At the rev-vdW-DF2 level, CH3NHCH2CH2 adsorbed on Ni(111) shows a shortest interfacial C–Ni bond, adsorbate C to surface Ni of 1.96 angstrom, a shortest interfacial N–Ni bond, adsorbate N to surface Ni of 2.03 angstrom, a C–C bond length in the adsorbate of 1.51 angstrom and a longest C–N bond in the adsorbed species of 1.49 angstrom.